- Mo3B2 in P4/mbm, u: 4.0, double counting: fixed, bands: r2scan, kelvin: 600: r2SCAN+DMFT at 600 K with U = 4 eV and a fixed double counting magnetic-ion contribution to the states at the poorer edge of the DMFT gap (0 if there is no gap or a wide band sets it) 0.00 %
- TiPdSi in Pnma: r2SCAN+DMFT at 600 K with a fixed double counting, paramagnetic DMFT bandgap Eg in the PM phase 0.0 eV, DMFT mass enhancement 1.20, DMFT Sommerfeld coefficient per mole of formula units 0.8 mJ/(mol K²), largest single-axis instantaneous local moment from dynamical mean-field theory 1.60 μB, max. long-lived local moment mz (DMFT, PM phase) 0.00 μB
- BiCuOS in P4/nmm: r²SCAN enthalpy of formation -0.76 eV atom⁻¹
- P2Cl4 in P-1: an optimally tuned hybrid (PBE-based) min. direct gap minus Eg (optimally tuned hybrid DFT) 0.22 eV, optimally tuned αSR 35.5 %, ⟨r²⟩ − ⟨r⟩² of the Wannier function used for tuning 3.40 Å²
- tetragonal AlFe6Ge in P4/mmm, No. 123: r²SCAN formation energy with respect to competing phases 32 meV atom⁻¹, cohesive energy Ec 4.53 eV atom⁻¹, Fermi-level density of states 0.55 per eV per atom
- chalcopyrite NaPN2 in I-42d: diffusion Monte Carlo on cohesion (with LDA's fixed nodes, against r2SCAN) diffusion Monte Carlo correction to the cohesive energy 0.01 eV atom⁻¹
- MgGa2SnN4 in Pc: r²SCAN density ρ 5.60 g/cm3, formation energy with respect to competing phases 14 meV atom⁻¹, cohesive energy Ec 4.29 eV atom⁻¹
- triclinic C7H2N2S2F3(021) surface in P-1, No. 2: r2SCAN+rVV10 surface energy γ 0.14 J/m²